Q: What does r²SCAN give for Ag2USb2S6 (C2/m, #12)?
A: The b-axis electron effective mass is 7.8 m_e, the conduction-band effective mass at 2° from the a axis is 8.9 m_e and the electron mass 2° off the ab-plane normal is 37 m_e.

Q: What does r²SCAN give for Cs2Tl4O7 (P-31m, #162)?
A: The me* (∥ ab) is 0.19 m_e and the effective electron mass in the c direction is 0.16 m_e.

Q: What does r²SCAN give for Rb3Ac(AsO4)2 (P-3m1, #164)?
A: The me* (∥ ab) is 0.44 m_e and the effective electron mass in the c direction is 0.42 m_e.

Q: What does r2SCAN+U+rVV10 give for MoBr2Cl2 (C2/m, #12)?
A: The electron effective mass along [100] is 1.6 m_e and the b-axis electron effective mass is 3.4 m_e.